With hybrid DFT (HSE06), we obtain for Nb on Mo's site beside N on S's site in free-standing monolayer 2H-MoS2 (remark: a charge is only barely stable) an equilibrium charge state at midgap of -1 e, a most positive stable charge state of 0.00 e and a stable charge state, min. of -2 e. Calculations on indium adatom on a free-standing trigonal-prismatic (2H) WSe2 monolayer with rev-vdW-DF2 yield an equilibrium charge state at midgap of 1 e.